Calculated properties

HSE06 gives VO2 in P4/nmm a ΔE_f of -2.5 eV per atom. As measured, VO2 (II) has a formation enthalpy of -2.49 eV/atom (298 K).
r²SCAN gives Pb3Bi24ThTe20Se5S3 in Cm a computed band-gap energy of 0.0 eV.
GGA-PBEsol gives a (20-1)-oriented TiAl2 surface in C2/m a γ_surf of 1.9 J/m^2.
r²SCAN predicts that the (041) surface of Ni4IrCu9Ga2 in Cmmm (remark: on (041), C next to Ir, H to Cu and Ir) has a dissociative chemisorption energy of CH4 with fragments on neighbouring sites at the r²SCAN level of -0.22 eV.
r²SCAN gives In2GaAlAs4 in Pc a magnetization M of 0.0 μB per atom.
r²SCAN predicts that BaCaSn in Pnma has a density of 4.30 g/cm^3, an energy relative to competing phases of -58 meV/atom and a cohesive energy per atom of 3.29 eV per atom.
r²SCAN gives Sc3Ni5B2 in P4/mbm (remark: the magnetic order is undecided) a magnetization M of 0.1 μB per atom.
r²SCAN predicts that Sr2CoN2 in I4/mmm has a density of 4.70 g/cm^3, an energy relative to competing phases of -3 meV/atom and a cohesive energy per atom of 4.26 eV per atom.